First-principles data

formula & space group & system & theory & remark & defect formation energy [eV] \\
\hline
InAlSb2 & P-4m2 & neutral Sb-on-Al antisite, 32-atom cell, from the pure elements & SOGGA11 & - & 2.19 \\
Zr$_5$N$_5$O$_2$ & C2/m & neutral vacant Zr site (next to 5 N and 1 O), 36-atom cell, from the pure elements & BLYP & doubtful: it includes the strain energy of another functional's geometry & 5.68 \\
CaPdNi2 & R-3m & neutral Pd vacancy (6-fold site), 36-atom cell, from the pure elements & vdW-DF & doubtful: it includes the strain energy of another functional's geometry & 2.11 \\
NiRh$_2$Mg & I$\bar{4}$m2 & neutral interstitial N, 32-atom cell, from the pure elements & PBEsol & - & 0.18 \\
SnCdNa$_2$O$_4$ & P2/m & neutral antisite Na on the Sn sublattice, 32-atom cell, from the pure elements & r2SCAN+D3(BJ) & - & 5.42 \\
CdHg3S2Te2 & R3m & neutral Hg-on-Cd antisite, 32-atom cell, from the pure elements & optB88-vdW & doubtful: it includes the strain energy of another functional's geometry & 0.76 \\
Sc$_3$Y$_5$As$_8$ & R$\bar{3}$m & neutral antisite Sc on the Y sublattice (site 2 of 3), 32-atom cell, from the pure elements & r2SCAN & - & 0.41 \\
SnGaMg$_{14}$ & Amm2 & neutral vacant Mg site (site 5 of 7), 32-atom cell, from the pure elements & PET-OMat-S (machine-learned potential) & - & 0.79 \\